At the r²SCAN level, an excess fluorine atom in a-Ti₄₂Si₈N₅₀ (mean over cells, without zero-point energy) (remark: not checked against measurements; a most stable site has a host atom moved to another place, and a lower one may have been missed; for H in metallic glasses such barriers are mostly above the measured ones; a learned potential made the glass) shows an activation energy for diffusion Q_d of 2.73 eV.
According to r2SCAN + transition-state theory with r2SCAN vibrations, orthorhombic PdSi (Pnma, orthorhombic) (0.2 at.% excess Pd) (remark: this method missed its lab check on diffusion in compounds; a lower path may exist) has an E_a of the net-transport (non-tracer) diffusivity of Si along a at 300 °C of 1.09 eV, a log₁₀ of the a-axis Si diffusivity for net mass transport (not the tracer diffusivity) in cm²/s at 100 °C of -18.3, a log₁₀ of the a-axis Si diffusivity for net mass transport (not the tracer diffusivity) in cm²/s at 300 °C of -13.1, a log₁₀ of the a-axis Si diffusivity for net mass transport (not the tracer diffusivity) in cm²/s at 400 °C of -11.7, a pre-exponential factor of the net-transport (not tracer) diffusion coefficient of Si along a of 0.0003 cm²/s and an activation volume ΔV* of the net-transport diffusion coefficient of Si along a (not the tracer coefficient) of 0.37 atomic volumes.